Q: What does DFT (r2SCAN) give for orthorhombic Na2GeP2 (Ibam, #72)?
A: The electron mass (along a) is 0.52 m_e, the electron mass (along b) is 0.55 m_e and the electron mass (along c) is 2.9 m_e.

Task: estimate the r²SCAN+rVV10 result for hexagonal LaNdH2I4 (P-6m2, #187).
Answer: energy of formation -1.48 eV per atom